formula  symmetry  system  functional  density of states within about 0.4 eV of the Fermi level [states/eV per atom]
Sb₃AsTe₃  C2/m  -  LDA  0.189
ordered LaRuGe₀.₅Si₀.₅  P4mm  neutral ruthenium vacancy defect (Vac_Ru), 24-atom host supercell  r²SCAN  0.696